Simulation summary

Task: estimate the GGA-PBEsol result for Ni at the (11-24)[1-100] symmetric tilt grain boundary in hcp Ru (solute coverage of 1.55 nm⁻²) (remark: the same calculation in r2SCAN missed its lab check).
Answer: segregation energy from its most stable site in bulk Ru (negative if bound) (most stable site) -0.41 eV